Compound & Symmetry & System & Theory & Result \\
\hline
rhombohedral Pd₃AuP₈ & R3̄ & - & r²SCAN+D3(BJ) & DOS near EF (about ±0.4 eV) 0.350 states/eV per atom \\
orthorhombic GdSeO₃Cl & Pnma & point defect P_O (2-fold site), 1 in 12 & DFT (PBEsol) & length of lattice vector a 7.708 Å; lattice constant b 7.008 Å; c-axis lattice parameter 8.918 Å; mean shortest interatomic distance from the doping site 2.225 Å; atomic volume change ΔΩ/Ω0 7.214 % \\